## VOCl, Se substituting for Cl in a sheet, 25% Se
PBEsol results
density of states within about 0.4 eV of the Fermi level: 0.680 states/eV per atom
spin polarisation near the Fermi level: 93.72 %
net spin moment of the cell: 7 μB
largest spin moment on one atom: 1.739 μB

## Ba2LaO6Ta (R-3), substitutional hafnium on the tantalum site, 1-in-4 replacement
PBEsol results
lattice constant a: 6.133 Å
lattice constant c: 14.69 Å
mean distance from the doped site to its 6 nearest neighbours: 2.073 Å
change in volume per atom: 0.614 %

## GeSi3 (P-4m2)
Tersoff (force field) results
volume: 20.6 Å³/atom

## MoAs2 (C2/m)
r2SCAN results
shortest distance between two atoms: 2.439 Å

## rock-salt scandium mononitride(001) surface, thickness t = 13.4 Å
r2SCAN results
ionization potential: 3.69 eV

## Zr2N (P42/mnm), (100) surface, 10.7 Å film
PBEsol results
work function: 3.35 eV

## C3Ge2Si4Sn (I-4m2)
PBEsol results
formation energy: 0.38 eV/atom

## Al4AsP3 (R3m), substitutional selenium on the phosphorus site (site 2 of 3), 1-in-12 replacement
PBE results
lattice constant a: 3.944 Å
lattice constant c: 38.45 Å
mean distance from the doped site to its 4 nearest neighbours: 2.551 Å
change in volume per atom: 0.369 %

## MoO4Si (Cmmm)
PBEsol results
formation energy: -2.35 eV/atom

## L10 CuNi, neutral antisite nickel on the copper sublattice, 32-atom supercell, Ni-rich conditions
r2SCAN results
remark: doubtful: it includes the strain energy of another functional's geometry
formation energy: -0.12 eV

## MoN (P63/mmc), C substituting for N, 1 in 16
PBEsol results
lattice constant a: 2.836 Å
lattice constant c: 11.29 Å
mean distance from the doped site to its 6 nearest neighbours: 2.150 Å
change in volume per atom: 0.228 %

## δ′-dititanium nitride(001) surface (I4_1/amd), thickness t = 4.4 Å
r2SCAN results
remark: doubtful: it includes the strain energy of another functional's geometry
surface energy: 1.83 J/m2

## NbSe4W (P-6m2), substitutional indium on the tungsten site, 1-in-4 replacement
LDA results
remark: doubtful: it includes the strain energy of another functional's geometry
substitution energy: 3.87 eV

## Cd3HgTe4 (R3m), substitutional antimony on the tellurium site (site 4 of 4), 1-in-16 replacement
PBEsol results
lattice constant a: 4.581 Å
lattice constant c: 45.16 Å
mean distance from the doped site to its 4 nearest neighbours: 2.732 Å
change in volume per atom: -0.332 %

## MoNiSi(110) surface (F-43m), thickness t = 5.9 Å
PBE results
surface energy: 1.47 J/m2

## BaCClNS(010) surface (P2_1/m), thickness t = 9.3 Å
HSE06@PBE results
theoretical smallest direct gap: 5.337 eV

## GeN8Si3Zr2 (R-3m)
revPBE results
electron effective mass: 0.56 m_e

## S2Se4Sn3 (Cm)
PBE+D3(BJ) results
hole mass (harmonic mean over directions): 1.086 m_e

## BaF2I2Sr, atomically thin sheet
PBE results
ionization potential: 6.71 eV

## Ni2Pd(10-10) surface (P-3m1), thickness t = 6.9 Å
PBE results
remark: doubtful
surface energy: 1.76 J/m2

## Hf2O8TiW (C222)
PBEsol results
mean distance from Hf to its 6 nearest neighbours: 2.063 Å

## AlAs2Ga2P(11-20) surface (P3m1), thickness t = 4.0 Å
PBEsol results
mean distance to the nearest neighbour: 2.349 Å
distance between the film's outermost nuclei: 2.580 Å
shortest distance between two atoms: 2.283 Å

## GeMg2O6Si (Cm), neutral magnesium vacancy (6-fold site), 30-atom supercell
PBE results
remark: doubtful: the moment doesn't fit the electron count, so bands are partly filled on this k-mesh
net spin moment of the cell: 1.864 μB
largest spin moment on one atom: 0.462 μB

## tantalum metal(001) surface (Im-3m), thickness t = 14.8 Å
PBEsol results
density of states within about 0.2 eV of the Fermi level: 0.968 states/eV per atom